{"compound": "non-crystalline TiO2", "system": "reaction Ti-O + HCl → Ti-Cl + H-O of one molecule with one Ti-O bond, state: product, site: one 1.92 Å bond selected for low TS energy, attacked Ti neighbours: 5 O, leaving O neighbours: 3 Ti, angles to the bond at O: 101°, 131°", "method": "r²SCAN+rVV10", "remark": "a learned potential made the glass; other bonds change too; the attacked bond doesn't fully break", "Ti–O distance for the scissile bond (attacked to departing atom) [Å]": 2.15, "distance between the attacked Ti and the Cl of the molecule [Å]": 2.61, "Cl–H distance (Cl from the molecule, H the transferred atom) [Å]": 2.08, "leaving O–transferred H separation [Å]": 0.99}